First-principles data

- Si(111) surface with all other surface sites capped by H, reaction I* + H* → HI(g) (recombinative desorption) at two neighbouring top atoms (Si-I and Si-H), surface supercell of 1.15 nm²: rev-vdW-DF2//r²SCAN+rVV10 (remark: r2SCAN+rVV10 missed its lab check on barriers; no saddle was found) activation barrier 3.29 eV